First-principles data

Within one-shot HSE06 on r2SCAN+rVV10 orbitals and geometries, a Pca2_1 ZrO2 (111) slab in vacuum (4 cation layers) (polar axis c, with 1 × (OH⁻ added on the positive face and H⁺ added on the negative face) per 46 Å² cell) (remark: not checked against measurements; sensitive to the arrangement of H; the k-mesh can miss a band edge) is found to have an ionisation energy EI on the P+ side of 7.29 eV, an ionisation energy at the polarisation's negative face of 6.96 eV, an electron affinity of the positive polar surface of 1.97 eV, an Eea (negatively polarised face) of 1.63 eV and a calculated bandgap (counting any surface states) of 5.33 eV. a free-standing (100) slab of monoclinic (P21/c) HfO2 with 6 cation layers (with 1 H2O taken up on each face per 27 Å² cell) was studied in HSE06 on r2SCAN+rVV10 geometries (remark: this method missed its lab check; sensitive to the arrangement of H; the k-mesh can miss a band edge), where its ionization energy (IE) from the bulk VBM to the mean vacuum level of the two faces equals 7.70 eV. Within one-shot HSE06 on r2SCAN+rVV10 orbitals and geometries, a free-standing (-111) slab of monoclinic (P21/c) Hf0.5Zr0.5O2 with 5 cation layers (Hf and Zr in alternate planes, with 3 H2O taken up on each face per 44 Å² cell) (remark: not checked against measurements; sensitive to the arrangement of H; the k-mesh can miss a band edge) is found to have a mean IE of the two faces of 6.89 eV, an Eea averaged over the two sides of 1.35 eV and a calculated bandgap (counting any surface states) of 5.54 eV.